According to r²SCAN+U+rVV10, Br6 Ca1 Mn1 Tl2 (R$\bar{3}$, #148) has an energy above the ground-state hull of 41 meV per atom, a crystal density of 5.21 g/cm³ and a formation energy with SOC of -1.392 eV/atom.